Zn at the symmetric Σ9 (221)[1-10] tilt GB in Mo (bcc), 1.12 solute atoms/nm² by r2SCAN (remark: this method missed its lab check) => minimum segregation energy over all sites, relative to the most stable bulk Mo site (negative if bound) -1.03 eV